amorphous oxide of Ga and Zn in the atomic ratio 2:1, Ga atom (bonded to 4 O at 1.83 to 1.92 Å) (the higher in coupling of 2 such), undefected host, quenched structure no. 1 by DFT-r2SCAN (remark: such values missed their lab check; a learned potential made the glass; the sign means little, as η is near 1) => quadrupole interaction constant C_Q of the ⁷¹Ga nucleus 15.7 MHz, asymmetry ηQ of the quadrupole coupling tensor 0.98
adsorbate-free Cu(111), surface Cu atom (bonded to 9 Cu, and to Br of the adsorbate; level with the adsorbate-free surface's top heavy atom; one of 6 alike) beside reacted Br2 (split into 2 × Br (on Cu)), adsorption density 1.14 nm⁻² by r2SCAN on r2SCAN+rVV10 geometries (remark: other products may be lower) => Bader charge on Cu in the ground state 0.10 e, Q_Bader of Cu (final state, incl. core-hole charge) 0.60 e, difference between the highest and lowest initial-state Cu 2p3/2 shifts of like atoms 0.12 eV